Computed values

NiPt3O8 (R-3m), nanosheet, 2 layers; hybrid DFT (HSE06); electron affinity 6.37 eV
Cu4Mg2Ca (I4/mmm); PET-OMat-S (machine-learned potential); formation energy -0.09 eV per atom
(11-20)-oriented Co3Mn surface (P-6m2), 3.7 Å film; hybrid DFT (HSE06) (remark: doubtful: the cells may differ in a second way, such as a distortion that only some of them made, so their differences needn't come from the stated change); net magnetic moment 2.51 μB per atom
Rh3Cu (R-3m); MACE-MPA-0 (machine-learned potential) (remark: without LO-TO splitting); highest zone-center phonon frequency 226 cm⁻¹